In2AgCsBr8 [P-3] by r2SCAN+rVV10 → energy offset between the first and second valence bands 0.00 eV
In3ScS6 [R3] by DFT-r2SCAN → energy offset between the first and second valence bands 0.02 eV
PaAcCa2P4 [P2/m] by r2SCAN+rVV10 → energy offset between the first and second valence bands 0.29 eV
Sr3Li4Si2N6 [C2/m] by DFT-r2SCAN → energy offset between the first and second valence bands 0.19 eV
AgLa5Se8 [I-4] by r2SCAN+rVV10 → energy offset between the first and second valence bands 0.33 eV
ZnYAsO [P4/nmm] by DFT-r2SCAN → energy offset between the first and second valence bands 0.00 eV
Al5CuTe8 [C2] by r2SCAN+rVV10 → energy offset between the first and second valence bands 0.03 eV
ZrMgLa2O6 [R-3] by DFT-r2SCAN → energy offset between the first and second valence bands 0.16 eV